Calculated properties

Task: estimate the GGA-PBEsol result for Ru2ZrHfSb2 (P-4m2) (+2.4% uniaxial strain along [110]).
Answer: average volume per atom 21 Å³/atom

Task: estimate the GGA-PBEsol result for Y2Ba2O5 (C2/m).
Answer: average volume per atom 17 Å³/atom

Task: estimate the DFT-LDA result for 2H-SnS2 (at 3 GPa).
Answer: average volume per atom 20 Å³/atom

Q: What does GGA-PBEsol give for SnAuBa (P6_3/mmc)?
A: The average volume per atom is 31 Å³/atom.